Simulation summary

We ran PBEsol+DMFT on Ni3CoRu6 [P4mm, No. 99] (under biaxial strain of -2.4% in the (001) plane) and found that its calculated VBM–CBM gap is 0.00 eV.
When Fe5Si [P-3m1, No. 164] (under biaxial strain of +0.5% in the (0001) plane) is calculated with PBEsol, the energy difference ΔE with respect to the unstrained lattice is 0.658 meV atom⁻¹ and the mean biaxial stress (tension positive) is 2.358 GPa.
When Pd4RuFe3Sc8 [I4/mmm, No. 139] (P = 3 GPa) is calculated with PBEsol, the mean atomic volume is 15.7 Å³ per atom.
When Ta2Mg2SrO8 [R3m, No. 160] is calculated with r2SCAN, the formation enthalpy is -2.88 eV/atom.
When Hg3Mg2BaO6 [C2/m, No. 12] is calculated with HSE06 (remark: doubtful), the CBM effective mass is 0.66 m0.
When Li2SnF6 [P321] (+2% biaxial strain in the (10-10) plane, other dimensions held) is calculated with HSE06, the calculated VBM–CBM gap is 7.95 eV.
When Ni2Ca3Sr2 [C2/m, No. 12] (fixed Sr2Ca3Pt2 cell) is calculated with PBEsol, the near-Fermi-level density of states (DOS, window half-width ≈ 0.2 eV) is 0.472 states/eV per atom, the VRH shear modulus G is 13.80 GPa, the isotropic Young's modulus in the Voigt–Reuss–Hill (VRH) scheme is 34.99 GPa, the Hill-averaged Poisson ratio is 0.268, the polycrystalline longitudinal elastic wave velocity vl is 3.651 km/s and the S-wave velocity of the polycrystalline material is 2.056 km/s.
When MgSrSCl2 [P2/m, No. 10] is calculated with r2SCAN+rVV10, the average distance from the Mg site to its 6 nearest neighbors is 2.637 Å.
We ran HSE06 on NiMo2W [R-3m, No. 166] and found that its calculated VBM–CBM gap is 0.00 eV.
When SO2 [Aea2, No. 41] (P = 1 GPa) is calculated with r2SCAN, the CBM effective mass is 2.44 m0.
When Ru2MoAl3 [P4/mmm, No. 123] (fixed Ti3MoRu2 cell) is calculated with PBEsol, the elastic stiffness c33 is 239.6 GPa, the elastic stiffness c44 is 110.3 GPa, the Hill-averaged Poisson ratio is 0.286, the polycrystalline longitudinal elastic wave velocity vl is 6.104 km/s, the S-wave velocity of the polycrystalline material is 3.342 km/s and the elastic Debye temperature θD is 455.0 K.
When S [C2/c] is calculated with r2SCAN+D3(BJ), the CBM effective mass is 0.79 m0.
We ran optB86b-vdW on Bi4SrO6Br2 [I4/mmm, No. 139] and found that its near-Fermi-level density of states (DOS, window half-width ≈ 0.4 eV) is 0.164 states/eV per atom.
When Ce2O2Cl5 [Cmmm, No. 65] is calculated with r2SCAN, the formation enthalpy is -2.34 eV/atom.
We ran HSE12s on Pd8Mn [I4/mmm, No. 139] (spins antiparallel between neighbouring (001) planes) (remark: doubtful: it includes the strain energy of another functional's geometry) and found that its E − EFM (FM-initialized reference) is 288.9 meV per Mn atom.
When TaB2 (P6/mmm) is measured, a = 3.088, c = 3.226 Å (hexagonal) and the density is 12.5 g/cm³. When AlB2-type TaB2 is calculated with r2SCAN, the lattice constant a is 3.094 Å, the lattice constant c is 3.308 Å, the mass per unit volume is 12.27 g/cm^3, the mean nearest-neighbour distance is 2.002 Å, the d_min(Ta–first shell) is 2.434 Å and the longest Ta–X distance (X = first-shell neighbor) is 2.434 Å.